DFT results

When SrCaSe3S [No. 39] is calculated with r2SCAN meta-GGA, the mean distance from S to its nearest neighbour is 2.269 Å.

When Se substituting for O (site 2 of 2) in AuPO4 [C2/c] (6.25% Se) is calculated with DFT (PBEsol), the lattice constant a is 7.394 Å, the lattice constant b is 6.725 Å, the lattice constant c is 7.648 Å, the mean distance from the doped site to its nearest neighbour is 2.191 Å and the change in volume per atom is 7.636 %.

We ran r²SCAN+SOC on a (110)-oriented surface of Sc4ZrRu5 [No. 123] (9.0 Å thick film) and found that its density of states within about 0.2 eV of the Fermi level is 0.885 states/eV per atom.

We ran r2SCAN meta-GGA on HfAuAl [No. 189] and found that its lattice constant a is 6.777 Å, its lattice constant c is 4.108 Å, its density is 12.27 g/cm³, its mean distance to the nearest neighbour is 2.682 Å and its shortest distance between two atoms is 2.591 Å.

We ran r2SCAN meta-GGA on a neutral Na vacancy (2-fold site) in RbNa5As2 [Immm] (32-atom cell, from the pure elements) and found that its defect formation energy is 1.6 eV.

We ran HISS on an antimony-for-sulfur substitution (Sb_S) in Ag2Al2STe3 [No. 5] (1-in-6 replacement) and found that its computed widest gap near the Fermi level is 1.257 eV, its computed gap between filled and empty levels is 0.905 eV, its net spin moment of the cell is 1 μB and its largest spin moment on one atom is 0.275 μB.

We ran HSE06 hybrid DFT on a (110)-oriented surface of Ca2BiAs [No. 123] (5.0 Å thick film) and found that its work function is 3.7 eV.

We ran r²SCAN+SOC on a (110)-oriented surface of ZrAg5 [No. 123] (4.1 Å thick film) (remark: doubtful) and found that its density of states within about 0.2 eV of the Fermi level is 0.805 states/eV per atom.

We ran r2SCAN meta-GGA on In2ScAgPd2 [No. 107] and found that its energy of formation is -0.5 eV/atom.

We ran r2SCAN meta-GGA on La4Te2SeS [No. 10] and found that its energy of formation is -2.1 eV/atom.

When the (11-20) surface of Hf2PSe [R3m] (7.2 Å film) is calculated with vdW-DF3-opt2, the density of states within about 0.2 eV of the Fermi level is 0.637 states/eV per atom.

When a (110)-oriented surface of Ta8Au [No. 139] (13.6 Å thick film) is calculated with MACE-MPA-0 (machine-learned potential), the surface energy is 2.6 J/m2.

We ran MACE-MPA-0 (machine-learned potential) on a neutral vacancy on the cadmium sublattice (V_Cd) (site 3 of 4) in Mg2Cd4ZnSe7 [No. 160] (42-atom cell, μ_i = μ_i(pure element)) and found that its defect formation energy is 2.4 eV.

When a neutral ruthenium-on-aluminum antisite (Ru_Al) in RuRhAlSi [No. 216] (simulation box of 32 atoms) is calculated with DFT (PBEsol), the density of states within about 0.4 eV of the Fermi level is 0.496 states/eV per atom.

We ran optB86b-vdW on a gold-for-copper substitution (Au_Cu) in Li2CuRhO4 [No. 10] (1-in-4 replacement) (remark: doubtful: it includes the strain energy of another functional's geometry) and found that its substitution energy is 1.6 eV.

We ran DFT (PBEsol) on Mg4Te3S [No. 8] and found that its energy of formation is -0.9 eV/atom.